amorphous In-Ga-Zn oxide (In:Ga:Zn = 4:2:3), In atom (bonded to 5 O at 2.06 to 2.23 Å), defect-free, quenched sample 6; DFT-r2SCAN (remark: such values missed their lab check, which had only other elements; a learned potential made the glass; the sign means little, as η is near 1); quadrupole coupling constant C_Q of ¹¹⁵In: -142 MHz; asymmetry parameter η of the electric field gradient tensor: 0.93
Cl at the Σ7(321)[-111] symmetric tilt GB in fcc Rh, substitutional at Rh site, 3.7 solute atoms/nm²; r2SCAN + Landauer transport (remark: this method missed its lab check on pure metals' clean boundaries; the solute changed the boundary's structure; may not be converged); solute-induced increase in specific grain boundary resistance: 0.034 fΩ m²; resistance-area product: 0.537 fΩ m²; mean probability of electron backscattering at the interface: 55.4 %; G/A (Landauer): 1.031 ×10¹⁵ S/m²
reaction Co(iPr-amd)2* → Co(iPr-amd)* + iPr-amd* on Co(0001), iPr-amd: N,N'-diisopropylacetamidinate; r2SCAN+rVV10//rev-vdW-DF2 (remark: the same calculation in rev-vdW-DF2 missed its lab check; may be bound too weakly, as this method favours another spin; DFT didn't follow the whole path); activation energy from the adsorbed reactant: 0.50 eV; energy of the activated complex relative to the reactant in the gas phase: -2.61 eV
TiNBr3 on N/Ti-terminated TiN(100); rev-vdW-DF2; q_Bader(ads): -1.24 e; work function change upon adsorption at one adsorbate per 1.07 nm²: 1.57 eV; largest harmonic frequency of the adsorbed species: 773 cm-1
amorphous InGaZnO4 (cooled at 270 K/ps), Ga atom (bonded to 4 O; to 5 O without the defect; 2.28 Å from the defect) at an O vacancy (charge +2; the missing O was bonded to 1 In, 2 Ga and 1 Zn; nearest metals Ga at 2.1 Å, In at 2.2 Å, Ga at 2.3 Å, Zn at 2.4 Å and Ga at 3.6 Å); LAK on r2SCAN geometries (remark: such values missed their lab check; a learned potential made the glass; the sign means little, as η is near 1); ⁷¹Ga C_Q: 17.4 MHz
gas-phase reaction SnBr4 → SnBr3 + Br; ωB97M-V//PBE0-D3(BJ); BDE_298: 279.6 kJ/mol; Gibbs free energy of reaction at 298 K and 1 bar: 234 kJ/mol; Gibbs free energy of reaction at 500 K and 1 bar: 202 kJ/mol; Gibbs free energy of reaction at 700 K and 1 bar: 170 kJ/mol
a 4-atom Co cluster on bare β-Si3N4(0001), lowest form found, unreacted with the surface; r2SCAN+rVV10 (remark: this method missed its lab check; the surface is metastable, as it has a lower form); E_b = [n E_adatom/slab − E_cluster/slab − (n − 1) E_slab]/n: -0.03 eV; E_detach (one atom to an isolated adatom): 0.03 eV; E_b = (E_slab + n E_atom − E_cluster/slab)/n: 4.56 eV; fragmentation energy into adsorbed clusters of 2 and 2 atoms: 0.68 eV
hydrogen-covered silicon (001) 2×1 surface, reaction SnH4(g) + H* → SnH3* + H2(g) (exchange with a surface group; the molecule's Sn atom gives one of its own H atoms to the leaving group, and takes the surface's) at a surface Si atom, periodic surface cell, 2.36 nm²; rev-vdW-DF2//r2SCAN+rVV10 (remark: not checked against measurements); ΔE_ads before reaction (negative if bound): -0.22 eV; energy of the separated products relative to the separated reactants: -0.51 eV; energy of reaction from isolated reactants to adsorbed products, before any product desorbs: -0.54 eV; energy needed to release the adsorbed product into the gas phase: 0.04 eV